Calculated properties

* InGaZnO$_{4}$ (amorphous, quench rate = 270 K/ps), O atom (bonded to 3 In and 1 Ga; to 2 In and 1 Ga without the defect; 2.53 Å from the defect) at an O vacancy holding one H (charge -1; as H on metal; the missing O was bonded to 1 In, 1 Ga and 2 Zn; nearest metals Zn at 1.7 Å, Zn at 1.8 Å, Ga at 1.8 Å, In at 2.6 Å and Zn at 3.3 Å): LAK on r2SCAN geometries (remark: such values missed their lab check; a learned potential made the glass; it may ionize in a larger cell; metals trap two of the electrons, and in HSE06 such forms are almost never as stable as charge +1) quadrupole coupling C_Q of ¹⁷O 3.61 MHz